Computed values

Q: What does DFT (PBEsol) give for Ti3MoC3N (space group R3m) (-0.75% biaxial strain in the (10-10) plane)?
A: The DOS within ~0.2 eV of EF is 0.367 states/eV per atom, the E(ε) − E(0) is 2.219 meV/atom and the avg. in-plane stress (+ = tension) is -4.881 GPa.

Task: estimate the TASK result for MoNb2Se4Te2 (space group P-6m2).
Answer: DOS within ~0.2 eV of EF 0.721 states/eV per atom

Task: estimate the DFT (LDA) result for ordered ZnGa0.5Al0.5 (space group C2/m) (+1.2% isotropic strain within the (001) plane) (remark: doubtful: the k-mesh, or the interpolation on it, may be too coarse).
Answer: DOS within ~0.2 eV of EF 0.305 states/eV per atom and Fermi velocity averaged over the Fermi surface 13.63 10⁵ m/s

Q: What does optPBE-vdW give for Al4CuCo2 (space group R-3m)?
A: The DOS within ~0.2 eV of EF is 0.368 states/eV per atom.

Task: estimate the DFT (LDA) result for Cu2HPTe4 (space group P1) (remark: doubtful).
Answer: DOS within ~0.2 eV of EF 0.094 states/eV per atom

Q: What does DFT (LDA) give for CuBa2O2Cl2 (space group I4/mmm) (cell parameters taken from Sr2CuO2Cl2)?
A: The DOS within ~0.2 eV of EF is 0.122 states/eV per atom.

Task: estimate the rVV10 result for CrFe5Al2 (space group I4/mmm).
Answer: DOS within ~0.2 eV of EF 0.880 states/eV per atom, spin polarisation near the Fermi level 44.77 % and largest on-site spin moment 2.192 Bohr magnetons

Task: estimate the DFT (r2SCAN) result for MoPbF6 (space group I4/m).
Answer: DOS within ~0.2 eV of EF 0.746 states/eV per atom, spin polarisation near the Fermi level 100 %, largest on-site spin moment 1.738 Bohr magnetons and energy relative to the R-3m phase 5.90 meV/atom